DFT results

HSE06 hybrid DFT run on rhombohedral Cs28HgZn7P14 (R-3) finished: theoretical electronic band gap E_g with SOC included = 1.51 eV, density ρ = 3.70 g/cm³, formation energy with respect to competing phases = 28 meV atom⁻¹
r2SCAN's bands with HSE06's correction to the gap (with spin-orbit coupling) run on tetragonal AgCuB2Se4 (I-4), temperature: 900, carriers: electrons, doping: 19 finished: theoretical electronic band gap E_g with SOC included = 2.60 eV